Computed values

Hf₂ZrFe₆Al₃ (Immm)
functional: OFR2
remark: doubtful: it includes the strain energy of another functional's geometry
energy of mixing ΔE_mix (reference states: HfFe₂Al and ZrFe₂Al, both in space group Fm3̄m): -0.084 meV per atom